| Compound | Method | Remark | Rate per path of hopping in the easiest direction (25 °C) [s⁻¹] | Rate per path of hopping in the easiest direction (100 °C) [s⁻¹] | Rate per path of hopping in the easiest direction (250 °C) [s⁻¹] | Rate per path of hopping in the easiest direction (400 °C) [s⁻¹] |
|---|---|---|---|---|---|---|
| a single W adatom on Ta(110) with Ga in a quarter of its top layer | transition-state theory on RPBE with r²SCAN+rVV10's prefactor | not checked against measurements; the added element's arrangement is assumed | 3.6e-12 | 2.4e-07 | 0.074 | 82 |
| single V atom adsorbed on clean TaC(100) | transition-state theory on RPBE with r²SCAN+rVV10's prefactor | the same calculation in r2SCAN+rVV10 missed its lab check on barriers | 3.5e+07 | 2.5e+08 | 2.4e+09 | 8.5e+09 |
| a single Ge adatom on Ti(0001) | transition-state theory on r²SCAN+rVV10 | this method missed its lab check on barriers; the prefactor is assumed, and may be tenfold off; only a scale, as the barrier is under 3 kT | 4.1e+11 | 8.8e+11 | 2.3e+12 | 4.2e+12 |
| single Ag atom adsorbed on Cu(110) at a biaxial strain of −3% | transition-state theory on RPBE with r²SCAN+rVV10's prefactor | not checked against measurements | 2.1e+08 | 1.3e+09 | 1e+10 | 3.2e+10 |